Calculated properties

## monoclinic C2Ta2V in C2/m
r2SCAN results
Ta 5d PDOS at EF (states/eV/Ta atom): 0.40
V 3d PDOS at EF (states/eV/V atom): 0.92
C 2p PDOS at EF (states/eV/C atom): 0.082

## CuAmOS in P4/nmm
r2SCAN results
N(EF) with SOC: 0.63 per eV per atom